Computed values

## Rh(EtCp)(cod) adsorbed on Rh(211) precovered with 7.3 CO per nm², 1.78 nm² cell, cod: 1,5-cyclooctadiene
RPBE//rev-vdW-DF2 results
remark: the same calculation in rev-vdW-DF2 missed its lab check on clean surfaces
adsorbate binding energy (negative = attractive): 2.44 eV

## Ge vacancy near the SiO2/strained Si0.75Ge0.25(110) interface (in-plane lattice parameter of Si), in the Si0.75Ge0.25, 4.8 Å away from interface 1, site bonded to 1 germanium and 3 silicon atoms
r2SCAN meta-GGA results
remark: one site in one model; a nearby site is lower; a lower state of another sort isn't counted; the carrier is trapped on other atoms nearby; the same calculation in HSE06 missed its lab check
E(0/-1) − EV, with EV of Si0.75Ge0.25: 0.25 eV

## aminated m-HfO2(001) with 3.8 bridging NH2/nm² and 3.8 bridging OH/nm², surface Hf atom (bonded to 5 O and N, and to F of the adsorbate; 1.2 Å below the adsorbate-free surface's top heavy atom) beside intact adsorbed MoF6, coverage 0.95 × 10¹⁴ cm⁻²
r2SCAN on r2SCAN+rVV10 geometries results
remark: the surface is metastable, as it has a lower form; at best metastable, as a reacted form is lower
Bader effective charge of hafnium in the ground state: 2.64 e
Q_Bader of Hf (final state, incl. core-hole charge): 2.79 e

## Si(100)-(2×1), with one Br on each dimer atom, C atom (in C2H6Ga; bonded to 3 H and Ga; one of 2 alike) of reacted GaMe3 (split into C2H6BrGa (with Br from the slab, with no bond to the surface) and CH3 (on Si)), coverage 0.85 per nm²
r2SCAN on r2SCAN+rVV10 geometries results
remark: other products may be lower
Bader effective charge of carbon in the ground state: -0.43 e
Q_Bader of C (final state, incl. core-hole charge): -1.24 e
screening electrons gained by the adsorbate with the core hole (Bader count, which overstates charge transfer): 0.21

## interstitial Sn in a-C:H (36 at.% H), charge q = +1, EF − E_VBM = Eg/2, mean of the per-cell minimum-energy sites
PBEsol on r2SCAN geometries results
remark: not checked against measurements; the glass is a bond-switching model; charge or spin leaves the guest in some cells
E_sol vs. bulk Sn: 2.49 eV
insertion energy relative to an isolated Sn atom: -1.08 eV

## (01-12) surface of α-AlF3 at its hexacoordinate site, reaction Al* + 3 F* + 2 HI(g) → Al vacancy + AlFI2(g) + 2 HF(g) at a top Al atom (originally bonded to 6 F), surface area of 1.92 nm² per cell
RPBE//r2SCAN+rVV10 results
remark: r2SCAN+rVV10 missed its lab check on which materials etch
overall reaction energy per atom removed: 3.87 eV

## Ti2N in P42/mnm, dissolved V, rich limits set by the pure elements or spontaneous vacancies, ignoring other compounds
optB86b-vdW on r2SCAN geometries results
remark: not checked against measurements
activation energy for interstitial diffusion at equilibrium under Ti-rich conditions, referenced to the most stable site: 4.03 eV
activation energy for interstitial diffusion at equilibrium under N-rich conditions, referenced to the most stable site: 6.21 eV

## pristine In0.5Ga0.5As(110), Si atom (in H2ISi; bonded to 2 H and I, and to As of the surface) of reacted SiH2I2 (split into H2ISi (on As) and I (on In)), coverage 0.69 × 10¹⁴ cm⁻²
r2SCAN+rVV10 results
remark: the alloy is an ordered stand-in; other products may be lower
silicon–hydrogen bond length: 1.48 Å
silicon–iodine bond length: 2.50 Å
d(Si–As_surf): 2.33 Å
height h above the top non-H atom of the adsorbate-free slab: 1.3 Å

## GaAs in #216, Mg_Ga at the As core of the vacancy-type Frank partial, b = 1/3⟨111⟩, line direction ⟨110⟩, stacking fault on (111), lowest-energy core structure found, one defect per 16.0 Å of dislocation line
HSE06 on r2SCAN geometries results
remark: the same calculation in r2SCAN missed its lab check in Si; includes the potential of a charged line, which depends on the cell
defect–dislocation interaction energy, attraction counted as positive, Fermi energy 0.26 eV above the valence band edge: 1.68 eV
defect–dislocation interaction energy, attraction counted as positive, Fermi energy 1.22 eV above the valence band edge: 0.88 eV

## N(CH3)3 loss from surface-bound Al(N(CH3)3), with both fragments remaining adsorbed, on Al/Ru-terminated RuAl(110)
optB88-vdW//rev-vdW-DF2 results
remark: this method puts whole depositions too far uphill
ΔE of reaction with adsorbates at infinite separation: 0.13 eV

## Ge, substitutional cobalt impurity, charge-neutral, 1 unpaired spin
HSE06 (partly with r2SCAN force constants) + T-matrix and Boltzmann transport results
remark: the same calculation in r2SCAN missed its lab check; leaves out scattering by the defect's spin or reorientation; from a small supercell, whose images affect the defect strongly
lattice thermal conductivity κL (300 K, 1e17 defects/cm³): 66.3 W/mK
lattice thermal conductivity at 300 K for a defect concentration of 1 × 10¹⁸ cm⁻³: 64.9 W/mK
300 K lattice thermal conductivity at a defect density of 1E19 cm-3: 56.6 W/mK
lattice thermal conductivity (LTC) with 1 × 10^20 defects/cm^3 at T = 300 K: 33.9 W/mK
lattice thermal conductivity κL (300 K, 1e21 defects/cm³): 12.8 W/mK

## a Si vacancy near the interface of Si2N2O on Si(001), 7.8 Å into the Si from interface 1, at a site bonded to 4 Si
HSE06 hybrid DFT results
remark: one site in one model
total spin moment in charge state -1: 1 μB
d(Si–Si), shortest across the vacancy in the -1 charge state: 2.69 Å
highest Hirshfeld atomic spin density, on Si, q = -1: 0.46 μB

## reaction Pt(CH3)3(Cp)* → Pt(cyclo[CCHCHCHCH])(CH3)3* + H* on Si-terminated PtSi(011) (axes b < a < c) precovered with 3.8 CH3 per nm², in-plane cell area 1.58 nm²
r2SCAN+rVV10//rev-vdW-DF2 results
remark: the same calculation in rev-vdW-DF2 missed its lab check on clean surfaces' barriers; it binds differently on the clean surface
ΔETS relative to the clean surface (gas-phase reference for both): -0.26 eV

## zinc blende Zn0.67Mg0.33O with Sc on 12.5% of the cation sites and compensating vacancies on 6.25% of the cation sites, stress-free, one quasi-random Zn23Mg16Sc6O48 cell
GGA-PBEsol results
remark: the same calculation in HSE06 missed its lab check
calculated band gap Eg (counting any defect levels): 1.51 eV

## baddeleyite (ZrO2), silicon at the zirconium position adjacent to niobium at the zirconium position, charge 0, spin 1/2, about C1 symmetry, nucleus: Nb with 7 O at 2.00 to 2.51 Å, part of the defect and with the most spin
r2SCAN on HSE06 geometries results
remark: transition-metal guests' couplings missed their lab check; the orbital term is left out, and may be large; in a test radical the isotropic part was over 25% off the all-electron value
anisotropic hyperfine constant b of ⁹³Nb (A∥ = a + 2b): 86.0 MHz

## AlCl3F* → AlCl2F* + Cl* over the clean Al-terminated D023-ZrAl3(110) surface
rev-vdW-DF2 results
remark: this method missed its lab check; no saddle, as the path falls straight to the products; the top lies below the separated reactants or products
proposed-path barrier height above the adsorbed initial state: -0.09 eV

## Ni_Al at the Al3Sc(111)//Ti(0001) CSL interface, 1 solute per 0.87 nm², 1:4 surface unit cell match, twist angle 0°, Ti strain -1.6% and -1.6%
r2SCAN meta-GGA results
remark: not checked against measurements; an idealized interface, with no sites tried inside the Ti; the conductor would break within itself first
substitutional-solute segregation energy to the Al3Sc fracture surface from bulk Al3Sc (negative for favorable segregation): 0.54 eV

## the reaction WCl6* → WCl5* + Cl* on Si-terminated tetragonal WSi2(112) precovered with 18.5 W per nm², 1.24 nm² cell
harmonic transition-state theory on rev-vdW-DF2 results
remark: this method missed its lab check on clean surfaces' barriers; an adsorbed state may be short-lived; it may split as it lands; the layer is metastable; only an estimate, as no saddle converged
log10 of the forward rate constant in s⁻¹ at 200 °C: 12.0
log10 of the forward rate constant in s⁻¹ at 300 °C: 12.1
log10 of the forward rate constant in s⁻¹ at 400 °C: 12.1
log₁₀(k_−1/s⁻¹), reverse step, per site with θ = 1 for each reacting adsorbate, T = 300 °C: -29.3

## amorphous InGaZnO_x (In/Ga/Zn molar ratio 1/4/1), Ga atom (bonded to 5 O; 2.27 Å from the defect) at interstitial H (charge -1; as a hydroxyl; nearest metals Ga at 2.3 Å, Ga at 2.4 Å, Ga at 2.6 Å, Ga at 2.7 Å and Ga at 2.8 Å)
r2SCAN meta-GGA results
remark: not checked against measurements; a learned potential made the glass; metals trap two of the electrons, and in HSE06 such forms are almost never as stable as charge +1; includes a lasting rearrangement of the glass; without the cell's charged background, about 0.2 eV higher per unit of positive charge; with the core hole its sign may differ
initial-state Ga 1s core-level binding energy shift relative to the Ga average in the defect-free film: -0.08 eV
initial-state Ga 1s core-level binding energy shift relative to the same atom in the defect-free structure: 0.05 eV

## In diffusion along the Σ3 (112)[1-10] symmetric tilt grain boundary in bcc Mo
GGA-PBEsol results
remark: the same calculation in r2SCAN missed its lab check
energy of In in the substitutional position above its ground-state configuration there: 0.00 eV
energy difference between the substitutional In–vacancy pair on Mo sites and the most stable state of In there: 2.15 eV

## wurtzite GaN in P63mc, Mg on Ga's site next to a vacancy of Ga, net spin 2 μB at charge -2 and 1 μB at charge -3
r2SCAN meta-GGA results
remark: the pair isn't bound at some charges; such energies were too low in their lab check
vertical emission energy for radiative electron capture at charge state -2: 0.18 eV
vertical photoionisation energy for electron release from charge state -3: 1.03 eV
Eem for hole capture at q = -3 (vertical, if radiative): 1.33 eV
vertical photoionization energy for hole emission from charge state -2: 2.19 eV

## WC in #187, zinc at the tungsten position
PBEsol on r2SCAN geometries results
remark: not checked against measurements
solution energy of Zn relative to bulk Zn and bulk W: 4.87 eV

## aqueous-phase Si–N bond scission by H3PO4 + H3O⁺ in the SiCN model cluster Si(CH3)2(NH2)-NHSiH3, 3 additional explicit water molecules, 1 M preassociated etchant, associative pathway
B3LYP-D4/C-PCM results
remark: this method missed its lab check; the vibrations don't confirm a saddle; ωB97M-V's Si-N barriers are far below those from measured etch rates
ΔG at 25 °C from the lower to the upper of the two points defining the ωB97M-V barrier: 33.7 kJ/mol

## gaseous Zr(OMe)4(NCMe), name: (acetonitrile)tetramethoxozirconium
binary-encounter-Bethe (BEB) theory on G0W0 levels//ωB97X-D3(BJ) results
remark: not checked against measurements
total electron-impact ionization cross section at the peak: 32.2 Å²
peak position of the electron-impact ionization cross section: 80 eV

## amorphous Ga-Zn oxide (Ga:Zn = 5:1), H atom (neighbours Ga at 1.55 Å (which has 3 O), Ga at 2.13 Å (4 O); nearest O at 2.48 and 2.81 Å) at an O vacancy holding one H (charge +1; as H on metal; the missing O was bonded to 3 Ga; nearest metals Ga at 1.8 Å, Ga at 2.3 Å, Ga at 3.1 Å, Zn at 3.1 Å and Ga at 3.5 Å)
r2SCAN meta-GGA results
remark: such values missed their lab check, which had only other elements; a learned potential made the glass
C_Q(²H): 0.078 MHz
electric field gradient asymmetry parameter: 0.21

## a Si dangling bond (backed by two Si and one O) with added H near the interface of HfSiO4 on Si(001), 0.7 Å into the Si from interface 1, the upper (001) face of Si against HfSiO4
HSE06 hybrid DFT results
remark: one site in one model; shallow levels aren't counted; a lower structure may be missing
defect charge stable across the Si bandgap: 0.00 e

## bare TiN(100), O atom (bonded to W, and to Ti of the surface) of intact adsorbed WOCl4, coverage 0.86 per nm²
PBEsol ΔSCF on r2SCAN+rVV10 geometries results
remark: its lab check passed, but had no case like this
O 1s BE (vs. EF, one-point calibration to experiment): 530.33 eV

## a-Si3N4 with mixed NH2/NH termination (restructured, HCl uptake of 0.9 molecules nm⁻²), surface area of 1.16 nm² per cell
RPBE//r2SCAN+rVV10 results
remark: a rebuilt layer, which a real surface needn't reach; one patch of a glass that a learned potential made; the starting surface has a lower form
vacuum level offset between the modified and unmodified surfaces (modified minus unmodified), referenced to the bulk-like region of the slab: -0.08 eV

## Co/Mo(2 ML)/Ta(110) (single adatom, pseudomorphic film)
RPBE results
remark: not checked against measurements; the added element's arrangement is assumed
lowest-barrier direction's hop activation energy: 0.414 eV

## missing aluminum atom near the interface of Al0.5Ga0.5N coherently grown on GaN(0001), 1.0 Å from interface 2 into the Al0.5Ga0.5N facing the N-polar (000-1) face of GaN, bonded to 4 N
r2SCAN meta-GGA results
remark: one site in one model; one charge is only metastable; the defect moves or rebonds away from this site; not converged with the cell's size; the same calculation in HSE06 missed its lab check
E(+4/+3) − EV, with EV of GaN: -0.53 eV

## near-interfacial H_i defect in the a-SiO2/single-layer MoS2 heterostructure, monolayer MoS2, 0.4 Å from interface 2, O CN = 1 at q = +1, S CN = 1 at q = -1
HSE06+D3(BJ) results
remark: one site in one model; a metastable level; includes a wider rearrangement of the stack; this method missed its lab check
E(+1/0) − Ev, 1L-MoS2: 1.98 eV
depth of the (+1/0) trap level below the conduction band edge of monolayer MoS2: 0.14 eV
thermodynamic transition level ε(+1/0) relative to the valence band maximum of amorphous SiO2: 4.76 eV
trap depth below the conduction band of amorphous SiO2, +1/0 transition: 2.72 eV

## BAs (F-43m) at a substitutional Si doping level of 5.7×10²⁰ cm⁻³ (As-site dopant fraction x = 1.56%), periodic dopants in the neutral charge state, lattice vectors of the r2SCAN-relaxed undoped host, spin-orbit effects omitted
LAK on r2SCAN geometries results
remark: not checked against measurements
hole Fermi energy (Ev − EF) with the acceptors replaced by host atoms and their holes compensated by jellium: 0.249 eV